DFT results

With PET-OMAD-S (machine-learned potential), we obtain for SrAgSi3 (space group I4mm) (remark: without LO-TO splitting) an ω_max(Γ) of 336 cm-1.
Calculations on cubic AlNbO4 (aluminium niobate) (space group F-43m) with MACE-MPA-0 (machine-learned potential) (remark: without LO-TO splitting) yield an ω_max(Γ) of 939 cm-1.
With LDA, we obtain for cubic Ca4Pt (space group Pm-3m) (remark: without LO-TO splitting) an ω_max(Γ) of 243 cm-1.
Calculations on Ba2SrAs2 (space group P-3m1) (+1.5% biaxial strain in the (0001) plane) with HSE06 (remark: without LO-TO splitting) yield an ω_max(Γ) of 135 cm-1.